Formula & System & Functional & Remark & Result \\
\hline
amorphous Ga-Zn oxide (Ga:Zn = 2:1) & Zn atom (bonded to 4 O; 3.87 Å from the defect) at interstitial H (charge -1; as a hydroxyl; nearest metals Ga at 2.4 Å, Zn at 2.7 Å, Ga at 2.8 Å, Ga at 3.0 Å and Ga at 3.0 Å) & DFT (r2SCAN) & such values missed their lab check; a learned potential made the glass; metals trap two of the electrons & ⁶⁷Zn quadrupole coupling constant (C_Q) 21.5 MHz; quadrupolar asymmetry parameter ηQ 0.24 \\
amorphous In-Zn oxide (In:Zn = 1:2) & Zn atom (bonded to 4 O at 1.93 to 2.07 Å), defect-free, quenched sample 5 & LAK on r2SCAN geometries & such values missed their lab check; a learned potential made the glass & ⁶⁷Zn quadrupole coupling constant (C_Q) -16.5 MHz \\
amorphous InZnO_x (In/Zn = 1/3) & Zn atom (bonded to 4 O and 1 H; to 5 O without the defect; 2.16 Å from the defect) at an O vacancy holding two H (charge +2; as one H on metal and a hydroxyl; the missing O was bonded to 1 In and 3 Zn; nearest metals In at 1.9 Å, Zn at 2.2 Å, Zn at 2.2 Å, Zn at 2.3 Å and In at 3.3 Å) & LAK on r2SCAN geometries & such values missed their lab check; a learned potential made the glass & ⁶⁷Zn quadrupole coupling constant (C_Q) -17.8 MHz \\
amorphous Ga-Zn oxide (Ga:Zn = 1:5) & Zn atom (bonded to 4 O; 3.90 Å from the defect) at interstitial H (charge -1; as H on metal; nearest metals Zn at 1.6 Å, Zn at 1.7 Å, Zn at 2.4 Å, Zn at 2.4 Å and Zn at 3.0 Å) & LAK on r2SCAN geometries & such values missed their lab check; a learned potential made the glass; usually not the lowest form at this charge & ⁶⁷Zn quadrupole coupling constant (C_Q) -19.0 MHz \\
amorphous InZnO_x (In/Zn = 1/1) & Zn atom (bonded to 4 O at 1.95 to 2.10 Å), defect-free, melt-quenched sample 7 & LAK on r2SCAN geometries & such values missed their lab check; a learned potential made the glass & ⁶⁷Zn quadrupole coupling constant (C_Q) -18.5 MHz \\
amorphous GaZnO_x (Ga/Zn = 1/2) & Zn atom (bonded to 5 O; to 4 O without the defect; 2.44 Å from the defect) at interstitial H (charge -1; as a hydroxyl; nearest metals Zn at 2.2 Å, Zn at 2.4 Å, Zn at 2.5 Å, Zn at 2.6 Å and Zn at 2.7 Å) & DFT (r2SCAN) & such values missed their lab check; a learned potential made the glass; metals trap two of the electrons, and in HSE06 such forms are almost never as stable as charge +1; includes a lasting rearrangement of the glass & ⁶⁷Zn quadrupole coupling constant (C_Q) 11.1 MHz; quadrupolar asymmetry parameter ηQ 0.89 \\
amorphous Ga-Zn oxide (Ga:Zn = 1:1) & Zn atom (bonded to 4 O; 2.53 Å from the defect) at an O vacancy holding one H (charge -1; as H on metal; the missing O was bonded to 2 Ga and 1 Zn; nearest metals Ga at 1.8 Å, Ga at 1.8 Å, Zn at 2.4 Å, Zn at 3.0 Å and Zn at 3.3 Å) & HSE06 on r2SCAN geometries & such values missed their lab check; a learned potential made the glass; metals trap two of the electrons & ⁶⁷Zn quadrupole coupling constant (C_Q) -29.3 MHz \\
amorphous In-Ga-Zn oxide (In:Ga:Zn = 5:1:6) & Zn atom (neighbours O at 1.92, 1.94, 1.96 and 2.10 Å; nearest metal Zn at 3.05 Å; 1.87 Å from the defect) at an O vacancy (charge +2; the missing O was bonded to 1 In, 1 Ga and 2 Zn; nearest metals Zn at 1.9 Å, Zn at 2.2 Å, Ga at 2.4 Å, In at 2.6 Å and Zn at 3.1 Å) & DFT (r2SCAN) & such values missed their lab check; a learned potential made the glass; the sign means little, as η is near 1 & ⁶⁷Zn quadrupole coupling constant (C_Q) 16.9 MHz; quadrupolar asymmetry parameter ηQ 0.99 \\
amorphous InZnO_x (In/Zn = 1/5) & Zn atom (bonded to 4 O at 1.93 to 1.99 Å) (the lower in coupling of 2 such), defect-free, melt-quenched sample 4 & LAK on r2SCAN geometries & such values missed their lab check; a learned potential made the glass & ⁶⁷Zn quadrupole coupling constant (C_Q) -18.1 MHz \\
amorphous InGaZnO4 cooled from the melt at 270 K/ps & Zn atom (with a share of the trapped electrons; neighbours O at 2.01, 2.02 and 2.26 Å; nearest metal Zn at 2.84 Å; 1.58 Å from the defect) at an O vacancy with one H 2.3 Å away (charge -1; as H on metal; the missing O was bonded to 2 In and 2 Zn; the metals nearest to the vacant site are Zn at 1.6 Å, In at 1.8 Å, Zn at 1.9 Å, In at 2.3 Å and Ga at 3.4 Å) & DFT (r2SCAN) & such values missed their lab check; a learned potential made the glass; it may ionize in a larger cell; metals trap two of the electrons, and in HSE06 such forms are almost never as stable as charge +1; the sign means little, as η is near 1 & ⁶⁷Zn quadrupole coupling constant (C_Q) -18.7 MHz; quadrupolar asymmetry parameter ηQ 0.94 \\
amorphous phase of In-Ga-Zn-O with 1:1:2 cation stoichiometry & Zn atom (bonded to 4 O; 3.95 Å from the defect) at interstitial H (charge +1; as a hydroxyl; nearest metals Ga at 2.4 Å, Zn at 2.5 Å, Ga at 2.7 Å, Zn at 2.8 Å and In at 2.9 Å) & HSE06 on r2SCAN geometries & such values missed their lab check; a learned potential made the glass & ⁶⁷Zn quadrupole coupling constant (C_Q) 24.9 MHz \\
amorphous In-Ga-Zn oxide (In:Ga:Zn = 2:1:3) & Zn atom (bonded to 5 O; 2.56 Å from the defect) at interstitial H (charge -1; as H on metal; nearest metals Zn at 1.7 Å, Zn at 1.7 Å, Zn at 2.6 Å, Zn at 2.7 Å and Zn at 3.0 Å) & DFT (r2SCAN) & such values missed their lab check; a learned potential made the glass; usually not the lowest form at this charge; includes a lasting rearrangement of the glass & ⁶⁷Zn quadrupole coupling constant (C_Q) 13.0 MHz; quadrupolar asymmetry parameter ηQ 0.54 \\
amorphous InZnO_x (In/Zn = 2/1) & Zn atom (bonded to 4 O; 2.83 Å from the defect) at an O vacancy (charge +2; the missing O was bonded to 3 In; nearest metals In at 2.4 Å, In at 2.5 Å, Zn at 2.8 Å, In at 3.2 Å and In at 3.4 Å) & LAK on r2SCAN geometries & such values missed their lab check; a learned potential made the glass & ⁶⁷Zn quadrupole coupling constant (C_Q) -15.3 MHz \\
amorphous phase of In-Ga-Zn-O with 1:3:6 cation stoichiometry & Zn atom (bonded to 5 O at 1.90 to 2.32 Å), defect-free, melt-quenched sample 7 & r2SCAN with semicore states & such values missed their lab check; a learned potential made the glass; the sign means little, as η is near 1 & ⁶⁷Zn quadrupole coupling constant (C_Q) -13.7 MHz \\